Task: estimate the HSE06 ΔSCF on r²SCAN+rVV10 geometries result for a surface Al atom (bonded to 4 O, and to C of the adsorbate; 1.5 Å below the adsorbate-free surface's top heavy atom) beside intact adsorbed CH2 on non-crystalline Al₂O₃ carrying 7.2 OH per nm² of surface (at a coverage of 0.90/nm²) (remark: one small patch, and a learned potential made the glass; the surface is metastable, as it has a lower form; at best metastable, as a reacted form is lower; a bond of the surface opens).
Answer: Al 2p3/2 CLS relative to the substrate component 0.21 eV